DFT-PBEsol gives CaMg₁₄Nb (P6̄m2, no. 187) (biaxial ε∥ = -1.6%, (0001) plane) a cell volume per atom of 22 Å³ per atom. PET-MAD-S 1.6+D3(BJ) (machine-learned potential) gives ordered SnS₁.₇₅Se₀.₂₅ (P3m1, no. 156) a cell volume per atom of 23 Å³ per atom. rev-vdW-DF2 gives HfPtSi (F-43m) a K0 of 168 GPa. SevenNet-l3i5 (machine-learned potential) gives ZrMoO5 (I4mm) (at 4 GPa) a cell volume per atom of 20 Å³ per atom. DFT-PBEsol gives rock-salt InSb (Fm-3m) (-0.5% uniaxial strain along [111]) (remark: doubtful: the k-mesh, or the interpolation on it, may be too coarse) a mean density of states in a window of roughly ±0.2 eV centred on EF of 0.618 states/eV per atom and an avg. Fermi velocity vF of 10.11 10⁵ m/s. SevenNet-0 (machine-learned potential) predicts that L12 Pt3In (Pm-3m) has a longitudinal wave velocity of the polycrystalline aggregate of 3.751 km s⁻¹, a transverse elastic wave velocity in the polycrystal of 1.482 km s⁻¹ and a θD^el of 195.9 K. When it is measured, the Debye temperature is 272 K (Cu3Au type, calorimetric, extrapolated to 0 K). PBE+D3(BJ) gives MoSSe (P-6m2) a calculated smallest direct gap of 0.860 eV. PET-MAD-S 1.6 (machine-learned potential) gives Pb₂HfTiO₆ (Pmm2, no. 25) (biaxial ε∥ = +1.2%, (100) plane) a cell volume per atom of 14 Å³ per atom.